Computed values

orthorhombic Ca2 Ir2 Pt1 (Immm) by DFT (r2SCAN) => mean Bader basin volume V_Bader of Ca 13.4 Å^3, mean Bader basin volume V_Bader of Ir 25.2 Å^3, mean Bader basin volume V_Bader of Pt 26.3 Å^3
Ba2BiPaS6 (C2/m) by r2SCAN+rVV10 => n(Pa 5f) per atom summed over filled states 1.7, band center ε_5f − E_VBM of occupied Pa states -1.11 eV, n(S 3p) per atom summed over filled states 4.8, band center ε_3p − E_VBM of occupied S states -1.62 eV